Calculations on the etch step CH3F(g) → CH3 (on 2 Ag) + F (on 3 Ag) (CH3F breaking its C-F bond) on Ag(111) at zero adsorbate coverage (1.15 nm² surface cell) with r2SCAN+rVV10 yield an interatomic F-C distance in the activated complex (bond cleaved by the reaction) of 2.06 angstrom and a lower bound on the magnitude of the transition-state imaginary frequency of 426 cm⁻¹.